First-principles data

compound	symmetry	case	functional	remark	highest optical phonon frequency at Γ [cm^-1]
AgGaSc	P-6m2, hexagonal	uniaxial strain ∥ [1-100]: -0.75%	PBEsol	without LO-TO splitting	220